Calculated properties

gaseous ZrCl3(SMe) (name: trichloro(methanethiolato)zirconium) was studied in binary-encounter-Bethe (BEB) theory on Hartree-Fock orbitals with an ωB97M-V threshold (remark: not checked against measurements; Hartree-Fock's electronic state may differ from DFT's), where its electron-impact ionization rate coefficient (Maxwellian electrons, kT = 2 eV) equals 3.4e-16 m³/s, its electron-impact ionization rate coefficient (Maxwellian electrons, kT = 3 eV) equals 3.2e-15 m³/s, its electron-impact ionization rate coefficient (Maxwellian electrons, kT = 5 eV) equals 2.3e-14 m³/s and its electron-impact ionization rate coefficient (Maxwellian electrons, kT = 10 eV) equals 1.3e-13 m³/s.
gaseous SiCp (name: (cyclopentadienyl)silicon) was studied in binary-encounter-Bethe (BEB) theory on Hartree-Fock orbitals with an ωB97M-V threshold (remark: not checked against measurements), where its electron-impact ionization rate coefficient (Maxwellian electrons, kT = 2 eV) equals 2.1e-15 m³/s, its electron-impact ionization rate coefficient (Maxwellian electrons, kT = 3 eV) equals 8.8e-15 m³/s, its electron-impact ionization rate coefficient (Maxwellian electrons, kT = 5 eV) equals 3.5e-14 m³/s and its electron-impact ionization rate coefficient (Maxwellian electrons, kT = 10 eV) equals 1.3e-13 m³/s.